Simulation summary

| Formula | Symmetry | Case | Method | E<sub>surf</sub> [J/m2] |
|---|---|---|---|---|
| AgCuNiSn | F-43m | (110) surface, 8.9 Å film | PET-OMat-S (machine-learned potential) | 0.78 |